Within r2SCAN meta-GGA, ThVB4 (Cmmm) is found to have a lowest optical phonon at the zone centre (negative if imaginary) of 135.1 cm⁻¹. Within DFT (PBE), FeSbAs (Pmn21) (-0.5% biaxial strain in the (001) plane) is found to have a lowest optical phonon at the zone centre (negative if imaginary) of 91.88 cm⁻¹. ordered AlTe₀.₂₅Se₀.₂₅S₀.₅ (P3m1) was studied in MACE-MPA-0+D3(BJ) (machine-learned potential), where its lowest optical phonon at the zone centre (negative if imaginary) equals 26.34 cm⁻¹. ordered In₀.₅Ga₀.₅N (P3m1) was studied in PET-MAD-S 1.6 (machine-learned potential), where its lowest optical phonon at the zone centre (negative if imaginary) equals 111.2 cm⁻¹.